HSE06 on r2SCAN geometries predicts that a Zn atom (neighbours O at 1.91, 1.96, 1.99 and 2.03 Å; nearest metal Zn at 2.94 Å; 4.34 Å from the defect) at an O vacancy (charge +1; the missing O was bonded to 1 Ga and 3 Zn; nearest metals Ga at 2.0 Å, Zn at 2.2 Å, Zn at 2.3 Å, Zn at 2.7 Å and Zn at 3.3 Å) in amorphous GaZnO_x (Ga/Zn = 1/2) (remark: not checked against measurements; a learned potential made the glass; the isotropic part lacks core polarization; this form is never the stable one in HSE06) has an isotropic ⁶⁷Zn hyperfine coupling of 10.0 MHz, a principal ⁶⁷Zn hyperfine value (smallest in size) of 9.2 MHz, a principal ⁶⁷Zn hyperfine value (middle in size) of 9.6 MHz and a principal ⁶⁷Zn hyperfine value (largest in size) of 11.1 MHz. LAK on r2SCAN geometries gives a Zn atom (neighbours O at 1.97, 1.98, 2.01 and 2.02 Å; nearest metal Zn at 2.89 Å; 5.1 Å from the defect) at an O vacancy holding one H (charge 0; as H on metal; the missing O was bonded to 2 Ga and 1 Zn; nearest metals Ga at 1.9 Å, Zn at 2.5 Å, Ga at 2.7 Å, Zn at 3.1 Å and Zn at 3.2 Å) in amorphous phase of In-Ga-Zn-O with 1:1:2 cation stoichiometry (remark: not checked against measurements; a learned potential made the glass; the isotropic part lacks core polarization; this form is never the stable one in HSE06) an isotropic ⁶⁷Zn hyperfine coupling of 18.5 MHz, a principal ⁶⁷Zn hyperfine value (smallest in size) of 17.4 MHz, a principal ⁶⁷Zn hyperfine value (middle in size) of 17.7 MHz and a principal ⁶⁷Zn hyperfine value (largest in size) of 20.5 MHz. HSE06 on r2SCAN geometries gives a Zn atom (neighbours O at 1.96, 1.97, 2.01 and 2.17 Å; nearest metal Ga at 2.99 Å; 2.08 Å from the defect) at an O vacancy (charge +1; the missing O was bonded to 1 In, 1 Ga and 2 Zn; nearest metals Ga at 1.8 Å, Zn at 2.1 Å, Zn at 2.1 Å, In at 2.7 Å and In at 3.2 Å) in amorphous InGaZnO4 (remark: not checked against measurements; a learned potential made the glass; the isotropic part lacks core polarization; this form is never the stable one in HSE06) an isotropic ⁶⁷Zn hyperfine coupling of 74.2 MHz, a principal ⁶⁷Zn hyperfine value (smallest in size) of 69.4 MHz, a principal ⁶⁷Zn hyperfine value (middle in size) of 72.3 MHz and a principal ⁶⁷Zn hyperfine value (largest in size) of 80.8 MHz. DFT (r2SCAN) predicts that a Zn atom (neighbours O at 1.91, 1.92, 2.01 and 2.02 Å; nearest metal Ga at 2.94 Å; 3.72 Å from the defect) at an O vacancy holding one H (charge 0; as H on metal; the missing O was bonded to 2 Ga and 2 Zn; nearest metals Ga at 1.8 Å, Ga at 1.8 Å, Zn at 2.3 Å, Zn at 2.3 Å and Zn at 3.5 Å) in amorphous GaZnO_x (Ga/Zn = 1/1) (remark: not checked against measurements; a learned potential made the glass; the isotropic part lacks core polarization; this form is never the stable one in HSE06) has an isotropic ⁶⁷Zn hyperfine coupling of 16.6 MHz, a principal ⁶⁷Zn hyperfine value (smallest in size) of 15.5 MHz, a principal ⁶⁷Zn hyperfine value (middle in size) of 16.0 MHz and a principal ⁶⁷Zn hyperfine value (largest in size) of 18.3 MHz. DFT (r2SCAN) gives a Zn atom (neighbours O at 1.95, 1.95, 2.03 and 2.06 Å; nearest metal Ga at 2.72 Å; 4.51 Å from the defect) at interstitial H (charge 0; as H on metal; nearest metals Zn at 1.7 Å, Zn at 1.8 Å, Zn at 3.0 Å, Zn at 3.2 Å and Zn at 3.3 Å) in amorphous Ga-Zn oxide (Ga:Zn = 1:5) (remark: a learned potential made the glass; the isotropic part lacks core polarization; this form is never the stable one in HSE06) an isotropic ⁶⁷Zn hyperfine coupling of -4.8 MHz, a principal ⁶⁷Zn hyperfine value (smallest in size) of -4.0 MHz, a principal ⁶⁷Zn hyperfine value (middle in size) of -4.9 MHz and a principal ⁶⁷Zn hyperfine value (largest in size) of -5.4 MHz. HSE06 on r2SCAN geometries predicts that a Zn atom (neighbours O at 1.89, 2.00, 2.05 and 2.06 Å; nearest metal In at 2.77 Å; 2.06 Å from the defect) at an O vacancy (charge +1; the missing O was bonded to 2 In and 1 Zn; nearest metals In at 2.0 Å, Zn at 2.1 Å, In at 2.3 Å, In at 3.1 Å and Zn at 3.8 Å) in amorphous InZnO_x (In/Zn = 1/1) (remark: not checked against measurements; a learned potential made the glass; it may ionize in a larger cell; the isotropic part lacks core polarization; this form is never the stable one in HSE06) has an isotropic ⁶⁷Zn hyperfine coupling of 3.2 MHz, a principal ⁶⁷Zn hyperfine value (smallest in size) of 1.2 MHz, a principal ⁶⁷Zn hyperfine value (middle in size) of 3.1 MHz and a principal ⁶⁷Zn hyperfine value (largest in size) of 5.4 MHz. DFT (r2SCAN) gives a Zn atom (neighbours O at 1.91, 2.00, 2.10 and 2.11 Å; H at 1.80 Å; nearest metal In at 3.05 Å; 1.8 Å from the defect) at interstitial H (charge 0; as H on metal; nearest metals Zn at 1.7 Å, Zn at 1.8 Å, Zn at 2.5 Å, Zn at 3.1 Å and In at 3.3 Å) in amorphous InZnO_x (In/Zn = 1/2) (remark: a learned potential made the glass; the structure isn't a minimum in HSE06; the isotropic part lacks core polarization; this form is never the stable one in HSE06) an isotropic ⁶⁷Zn hyperfine coupling of -37.3 MHz, a principal ⁶⁷Zn hyperfine value (smallest in size) of -28.1 MHz, a principal ⁶⁷Zn hyperfine value (middle in size) of -33.5 MHz and a principal ⁶⁷Zn hyperfine value (largest in size) of -50.3 MHz. HSE06 on r2SCAN geometries predicts that a Zn atom (neighbours O at 1.90, 2.06, 2.09 and 2.10 Å; H at 1.72 Å; nearest metal Zn at 2.86 Å; 1.72 Å from the defect) at interstitial H (charge 0; as H on metal; nearest metals Zn at 1.7 Å, Zn at 2.0 Å, Zn at 2.0 Å, Zn at 2.7 Å and Zn at 3.1 Å) in amorphous InZnO_x (In/Zn = 1/3) (remark: a learned potential made the glass; the structure isn't a minimum in HSE06; the isotropic part lacks core polarization; this form is never the stable one in HSE06) has an isotropic ⁶⁷Zn hyperfine coupling of 33.5 MHz, a principal ⁶⁷Zn hyperfine value (smallest in size) of 20.6 MHz, a principal ⁶⁷Zn hyperfine value (middle in size) of 29.7 MHz and a principal ⁶⁷Zn hyperfine value (largest in size) of 50.2 MHz. HSE06 on r2SCAN geometries gives a Zn atom (neighbours O at 1.97, 1.98, 1.99, 2.20 and 2.33 Å; nearest metal Ga at 2.90 Å; 4.15 Å from the defect) at an O vacancy holding one H (charge 0; as H on metal; the missing O was bonded to 2 Ga and 1 Zn; nearest metals Ga at 1.7 Å, Ga at 1.8 Å, Zn at 2.4 Å, Ga at 2.9 Å and Ga at 3.1 Å) in amorphous Ga-Zn oxide (Ga:Zn = 5:1) (remark: not checked against measurements; a learned potential made the glass; the isotropic part lacks core polarization; this form is never the stable one in HSE06) an isotropic ⁶⁷Zn hyperfine coupling of 8.2 MHz, a principal ⁶⁷Zn hyperfine value (smallest in size) of 7.5 MHz, a principal ⁶⁷Zn hyperfine value (middle in size) of 7.7 MHz and a principal ⁶⁷Zn hyperfine value (largest in size) of 9.3 MHz. LAK on r2SCAN geometries predicts that a Zn atom (neighbours O at 1.88, 1.93 and 1.95 Å; nearest metal In at 2.73 Å; 1.98 Å from the defect) at an O vacancy (charge +1; the missing O was bonded to 1 In and 3 Zn; nearest metals In at 1.6 Å, Zn at 2.0 Å, Zn at 2.2 Å, Zn at 2.6 Å and Zn at 3.0 Å) in amorphous phase of In-Ga-Zn-O with 5:1:6 cation stoichiometry (remark: not checked against measurements; a learned potential made the glass; the isotropic part lacks core polarization; this form is never the stable one in HSE06) has an isotropic ⁶⁷Zn hyperfine coupling of 48.9 MHz, a principal ⁶⁷Zn hyperfine value (smallest in size) of 37.9 MHz, a principal ⁶⁷Zn hyperfine value (middle in size) of 44.9 MHz and a principal ⁶⁷Zn hyperfine value (largest in size) of 63.9 MHz. HSE06 on r2SCAN geometries predicts that a Zn atom (neighbours O at 1.97, 2.00, 2.06 and 2.16 Å; H at 1.66 Å; nearest metal Zn at 2.63 Å; 1.66 Å from the defect) at interstitial H (charge 0; as H on metal; nearest metals Zn at 1.7 Å, Ga at 3.0 Å, Zn at 3.4 Å, In at 3.4 Å and In at 3.5 Å) in amorphous In-Ga-Zn oxide (In:Ga:Zn = 2:1:2) (remark: a learned potential made the glass; the structure isn't a minimum in HSE06; the isotropic part lacks core polarization; this form is never the stable one in HSE06) has an isotropic ⁶⁷Zn hyperfine coupling of 3.7 MHz, a principal ⁶⁷Zn hyperfine value (smallest in size) of -9.9 MHz, a principal ⁶⁷Zn hyperfine value (middle in size) of -12.6 MHz and a principal ⁶⁷Zn hyperfine value (largest in size) of 33.6 MHz. HSE06 on r2SCAN geometries gives a Zn atom (neighbours O at 1.86, 1.93 and 2.20 Å; nearest metal Ga at 2.62 Å; 1.65 Å from the defect) with the most spin in its sphere at an O vacancy (charge +1; the missing O was bonded to 1 Ga and 2 Zn; nearest metals Zn at 1.6 Å, Ga at 2.0 Å, Zn at 2.2 Å, Ga at 3.2 Å and In at 3.6 Å) in amorphous In-Ga-Zn oxide (In:Ga:Zn = 1:4:1) (remark: not checked against measurements; a learned potential made the glass; the isotropic part lacks core polarization; this form is never the stable one in HSE06) an isotropic ⁶⁷Zn hyperfine coupling of 345 MHz, a principal ⁶⁷Zn hyperfine value (smallest in size) of 331 MHz, a principal ⁶⁷Zn hyperfine value (middle in size) of 335 MHz and a principal ⁶⁷Zn hyperfine value (largest in size) of 370 MHz. LAK on r2SCAN geometries gives a Zn atom (neighbours O at 1.94, 1.95, 1.98 and 2.18 Å; nearest metal Ga at 2.78 Å; 2.96 Å from the defect) at interstitial H (charge 0; as H on metal; nearest metals Zn at 1.8 Å, Ga at 2.8 Å, Zn at 2.9 Å, Zn at 3.0 Å and Zn at 3.2 Å) in amorphous phase of In-Ga-Zn-O with 1:3:6 cation stoichiometry (remark: a learned potential made the glass; the structure isn't a minimum in HSE06; the isotropic part lacks core polarization; this form is never the stable one in HSE06) an isotropic ⁶⁷Zn hyperfine coupling of -5.4 MHz, a principal ⁶⁷Zn hyperfine value (smallest in size) of -5.3 MHz, a principal ⁶⁷Zn hyperfine value (middle in size) of -5.4 MHz and a principal ⁶⁷Zn hyperfine value (largest in size) of -5.5 MHz. DFT (r2SCAN) predicts that a Zn atom (neighbours O at 1.94, 1.99 and 2.09 Å; H at 1.80 and 1.95 Å; nearest metal Zn at 2.96 Å; 1.8 Å from the defect) at an O vacancy holding two H (charge +1; as two H on metals; the missing O was bonded to 2 In and 2 Zn; nearest metals Zn at 2.0 Å, In at 2.0 Å, Zn at 2.2 Å, In at 2.9 Å and Ga at 3.0 Å) in amorphous In-Ga-Zn oxide (In:Ga:Zn = 1:1:4) (remark: a learned potential made the glass; the structure isn't a minimum in HSE06; the isotropic part lacks core polarization; this form is never the stable one in HSE06) has an isotropic ⁶⁷Zn hyperfine coupling of -32.1 MHz, a principal ⁶⁷Zn hyperfine value (smallest in size) of -21.0 MHz, a principal ⁶⁷Zn hyperfine value (middle in size) of -31.2 MHz and a principal ⁶⁷Zn hyperfine value (largest in size) of -43.9 MHz. DFT (r2SCAN) gives a Zn atom (neighbours O at 1.87, 1.93 and 2.01 Å; nearest metal Zn at 3.00 Å; 2.25 Å from the defect) at an O vacancy (charge +1; the missing O was bonded to 1 In, 1 Ga and 2 Zn; nearest metals Ga at 2.0 Å, Zn at 2.1 Å, Zn at 2.3 Å, In at 2.6 Å and Ga at 3.3 Å) in amorphous phase of In-Ga-Zn-O with 3:1:2 cation stoichiometry (remark: not checked against measurements; a learned potential made the glass; the isotropic part lacks core polarization; this form is never the stable one in HSE06) an isotropic ⁶⁷Zn hyperfine coupling of 27.5 MHz, a principal ⁶⁷Zn hyperfine value (smallest in size) of 21.9 MHz, a principal ⁶⁷Zn hyperfine value (middle in size) of 24.1 MHz and a principal ⁶⁷Zn hyperfine value (largest in size) of 36.4 MHz. HSE06 on r2SCAN geometries predicts that a Zn atom (neighbours O at 1.87, 1.91 and 2.06 Å; nearest metal Ga at 2.66 Å; 1.68 Å from the defect) at an O vacancy holding one H (charge 0; as H on metal; the missing O was bonded to 1 Ga and 3 Zn; nearest metals Zn at 1.7 Å, Ga at 1.8 Å, Zn at 2.0 Å, In at 3.2 Å and Ga at 3.5 Å) in amorphous phase of In-Ga-Zn-O with 3:2:1 cation stoichiometry (remark: not checked against measurements; a learned potential made the glass; the isotropic part lacks core polarization; this form is never the stable one in HSE06) has an isotropic ⁶⁷Zn hyperfine coupling of 153 MHz, a principal ⁶⁷Zn hyperfine value (smallest in size) of 140 MHz, a principal ⁶⁷Zn hyperfine value (middle in size) of 145 MHz and a principal ⁶⁷Zn hyperfine value (largest in size) of 174 MHz.